First-principles data

Compound, Symmetry, Case, Method, Remark, Result
silicon carbide (SiC), P63mc, "(0001) stacking fault (4,1), 4H polytype, Zhdanov symbol read in the direction of the Si-terminated face", r2SCAN, -, expansion normal to the fault -0.003 Å; step in an electron's potential energy across the fault (going towards the cation face) -0.067 eV
indium(III) phosphide (InP), F-43m, "intrinsic-type stacking fault on the (111) plane, normal strain of −3% across the plane (negative = compressive), σ_⊥ held at the resulting value and its work included", r2SCAN, -, expansion normal to the fault 0.026 Å; step in an electron's potential energy across the fault (going towards the cation face) 0.037 eV
Cu-Au compound CuAu, P4/mmm, "(100) APB, R = 1/2[011]", r2SCAN, rough, expansion normal to the fault 0.03 Å
indium(III) nitride (InN), P63mc, (0001) I3 (T2) stacking fault, r2SCAN, -, expansion normal to the fault 0.038 Å; step in an electron's potential energy across the fault (going towards the cation face) -0.190 eV
gallium antimonide (GaSb), F-43m, "intrinsic-type stacking fault on the (111) plane, n-type, carrier concentration 2×10²⁰ cm⁻³", r2SCAN, -, expansion normal to the fault 0.023 Å
titanium (Ti), P63/mmc, "(0001) intrinsic stacking fault with ...ABABCACA... stacking, normal strain of +3% across the plane (positive = tensile), σ_⊥ held at the resulting value and its work included", r2SCAN, rough, expansion normal to the fault 0.08 Å
Ag, Fm-3m, "coherent twin boundary on (111), under 2% compressive biaxial strain in the plane", r2SCAN, rough, expansion normal to the fault 0.01 Å
GaP, F-43m, "coherent twin boundary on (111), a rotation twin, under 3% compressive strain along the plane's normal, counting the work against that constant stress", r2SCAN, -, expansion normal to the fault 0.023 Å; step in an electron's potential energy across the fault (going towards the cation face) -0.006 eV
Ir, Fm-3m, "intrinsic stacking fault on (111), under 2% tensile biaxial strain in the plane", r2SCAN, rough, expansion normal to the fault -0.01 Å
"basal I2 SF, (0001) plane, in a random A3-type Ru0.917Ta0.083 alloy", -, without solute segregation, r2SCAN, rough, expansion normal to the fault 0.08 Å
intrinsic stacking fault (ISF) on the (111) plane of random zincblende ZnSe0.5S0.5, -, without solute segregation, r2SCAN, -, expansion normal to the fault 0.02 Å
hafnium (Hf), P63/mmc, "cubic stacking inclusion, four layers thick, on (0001), two-interface total", r2SCAN, rough, expansion normal to the fault 0.20 Å
scandium trialuminide (Al3Sc), Pm-3m, "superlattice intrinsic stacking fault (SISF) on (111), offset by 1/3[-1-12], ε_⊥ = 3% (tensile), with the work term at fixed normal stress", r2SCAN, rough, expansion normal to the fault -0.03 Å